Task: estimate the r2SCAN+rVV10 result for a single Y adatom on Rh(100) (remark: the program warned about an electronic state).
Answer: d_min(adatom–Rh) at the saddle point of the lowest-energy hopping path 2.48 angstrom, height above the topmost atom of the clean surface at the saddle point of the lowest-barrier hop 2.03 angstrom, atoms-in-molecules (AIM) charge at the saddle point of the minimum-barrier hop 1.48 e and size of the adatom's Hirshfeld spin moment at the activated state of the easiest hop 0.00 μB